Calculated properties

- LiMnF4 (P21/c): r2SCAN+U formation enthalpy -2.94 eV/atom
- BaHfGe₂O₇ (C2): r²SCAN single-crystal elastic constant C11 246 GPa, single-crystal elastic constant C12 64.8 GPa, single-crystal elastic constant C13 89.3 GPa, single-crystal elastic constant C22 136 GPa, single-crystal elastic constant C23 106 GPa, single-crystal elastic constant C33 186 GPa
- HgBeTe₂ (I4̄2d): r2SCAN+rVV10 and r2SCAN (remark: signs depend on the cell's orientation) piezoelectric matrix element e14 (stress-charge form) 0.14 C/m², piezoelectric matrix element e36 (stress-charge form) -0.09 C/m²
- GST124 (Pbam): r2SCAN+rVV10 Ge rms displacement from equilibrium along a, ⟨u_a²⟩^(1/2), at 298 K 0.138 angstrom, root mean square displacement (RMSD) of Ge along the crystallographic b axis at 298 K 0.148 angstrom, root-mean-square displacement of germanium along the c axis at 298 K 0.138 angstrom, Sb rms displacement from equilibrium along a, ⟨u_a²⟩^(1/2), at 298 K 0.161 angstrom, root mean square displacement (RMSD) of Sb along the crystallographic b axis at 298 K 0.169 angstrom, root-mean-square displacement of antimony along the c axis at 298 K 0.142 angstrom
- ZnIn2Te2S2 (P1): r2SCAN+SOC intrinsic electrical conductivity in the most conductive direction divided by the relaxation time at 900 K 0.0018 ×10¹⁸ per Ω m s, second-largest principal value of intrinsic σ/τ at 900 K 0.0010 ×10¹⁸ per Ω m s, undoped electrical conductivity over relaxation time along the third principal axis at 900 K 0.00078 ×10¹⁸ per Ω m s
- phospham (P2₁2₁2₁): r²SCAN average on-site force constant of P 832 N/m, average on-site force constant of N 556 N/m, average on-site force constant of H 254 N/m
- Ba3Tm2O5Cl2 (I4/mmm): r²SCAN (remark: 4f levels left out) calculated min. direct gap 4.28 eV
- Eu₂BN₂Br (R3̄m): r²SCAN average phonon wavenumber 335 cm⁻¹, Debye temperature from the first moment of the phonon density of states 642 K, largest phonon band gap 641 cm⁻¹, zero-point energy correction 62.3 meV/atom, specific heat capacity at constant volume c_V (T = 298 K) 0.284 J/(g K)
- ScUS₃ (Cmcm), 600 K: r²SCAN κ_ph ∥ a 2.9 W m-1 K-1, b-direction phonon thermal conductivity k_ph 1.4 W m-1 K-1, κ_L along c 1.9 W m-1 K-1
- SrTi₂O₅ (Cmcm), n-type carriers: HSE06+SOC S (900 K, doping 1e+18 cm⁻³) -765 uV/K, S (900 K, doping 1e+19 cm⁻³) -567 uV/K, S (900 K, doping 1e+20 cm⁻³) -369 uV/K, S (900 K, doping 1e+21 cm⁻³) -180 uV/K
- molybdenum difluoride dioxide (Cmcm), holes: r2SCAN+SOC maximum S²σ/τ at 300 K 15 ×10¹⁰ W/(m K² s), maximum S²σ/τ at 600 K 29 ×10¹⁰ W/(m K² s), maximum S²σ/τ at 900 K 42 ×10¹⁰ W/(m K² s)
- SrMg₂As₂ (P3̄m1), n-type carriers: r2SCAN+SOC S (600 K, doping 1e+18 cm⁻³) -622 uV/K, S (600 K, doping 1e+19 cm⁻³) -424 uV/K, S (600 K, doping 1e+20 cm⁻³) -231 uV/K, S (600 K, doping 1e+21 cm⁻³) -72 uV/K
- BaNiCr2O8 (R-3), at 600 K: r2SCAN+U lattice contribution to the thermal conductivity 1.5 W m-1 K-1, lattice contribution to thermal conductivity in the isotopically pure limit 1.5 W m-1 K-1, polycrystalline lattice thermal conductivity (100 nm grain size) 1.3 W m-1 K-1, thermal diffusivity α (lattice only) 0.53 mm²/s, C_V/V 2.83 MJ/(m³ K), C_v-weighted anharmonic phonon linewidth as % of frequency 4.8
- yttrium nitrate (P2₁/c), n-type carriers: HSE06+SOC S (900 K, doping 1e+18 cm⁻³) -735 uV/K, S (900 K, doping 1e+19 cm⁻³) -537 uV/K, S (900 K, doping 1e+20 cm⁻³) -339 uV/K, S (900 K, doping 1e+21 cm⁻³) -145 uV/K
- ordered Hg₀.₅Zn₀.₅Te (I4̄2d), n-type carriers: HSE06+SOC S (300 K, doping 1e+18 cm⁻³) -160 uV/K, S (300 K, doping 1e+19 cm⁻³) -50 uV/K
- C₄H₆F₄Li₂N₂O₁₁S₄ (P1̄), F(1s) photoemission peak: HSE06 core-level-to-VBM binding energy difference 683.25 eV